First-principles data

Calculations on (CH3)2NNH2* → CH3N(CH2)NH2* + H* on Ru(0001) precovered with 1.3 dmpd nm⁻² (1.59 nm² cell, dmpd: 2,4-dimethylpentadienyl) with harmonic transition-state theory on r2SCAN+rVV10//rev-vdW-DF2 (remark: the same calculation in rev-vdW-DF2 missed its lab check on clean surfaces' barriers; any barrier to entering the layer is left out; may be too fast, as any rise to the separated fragments isn't counted) yield a log10 of the reaction probability per collision from the gas (300 °C, if the layer doesn't block it) of 0.0. With harmonic transition-state theory on optB88-vdW//rev-vdW-DF2, we obtain for the reaction MoHCp(CO)3* → MoH(cyclo[CCHCHCHCH])(CO)3* + H* on Mo(110) precovered with 11.4 H per nm² (A = 1.75 nm²) (remark: the same calculation in rev-vdW-DF2 missed its lab check on clean surfaces' barriers; the barrier may be far too high, as the path may not begin at the reactant's lowest pose; may be too fast, as any rise to the separated fragments isn't counted) a log10 of the reaction probability per collision from the gas (300 °C, if the layer doesn't block it) of 0.0.